HfNbC2 in P4/mmm was studied in PET-OMat-S (machine-learned potential), where its formation energy equals -0.8 eV/atom.

Within rVV10, AuO2 in Cmcm is found to have a density of states within about 0.2 eV of the Fermi level of 0.785 states/eV per atom, a shear modulus (Hill average) of 26.50 GPa, a Young's modulus (Hill average) of 67.41 GPa and a Poisson's ratio (Hill average) of 0.272.

Bi-V was studied in GGA-PBE, where its density of states within about 0.2 eV of the Fermi level equals 0.678 states/eV per atom, its mean Fermi velocity equals 13.15 10⁵ m/s and its energy relative to the R-3m structure equals 139.5 meV/atom.

γ-CuTi (at 6 GPa) was studied in GGA-PBE, where its density of states within about 0.2 eV of the Fermi level equals 0.596 states/eV per atom and its mean Fermi velocity equals 3.953 10⁵ m/s.

Within revTPSS, AlAs3GaIn in P1 is found to have a calculated band gap of 0.8 eV.

Pb3SSeTe in P3m1 was studied in SevenNet-l3i5 (machine-learned potential), where its volume equals 31 Å³/atom.

Within GGA-PBEsol, B2InN3 in P3m1 (-2.4% uniaxial strain along [0001]) is found to have a calculated smallest direct gap of 0.239 eV.

Within GGA-PBE, ordered W0.5Mo0.5 in Cmmm (-2.4% biaxial strain in the (001) plane) is found to have a volume of 16 Å³/atom.

Within GGA-PBEsol, BiSbO4 in Cmmm (+0.8% biaxial strain in the (001) plane) is found to have a calculated band gap of 0.8 eV.

Within DFT-LDA, HfZrNb2W2 in Pmma (remark: doubtful) is found to have a density of states within about 0.4 eV of the Fermi level of 0.865 states/eV per atom.

PbS3Ti in Pm-3m was studied in SCAN, where its volume equals 21 Å³/atom.

Within PET-MAD-S 1.6 (machine-learned potential), La2NiSe6Si in P4/mmm (at 5 GPa) is found to have a volume of 21 Å³/atom.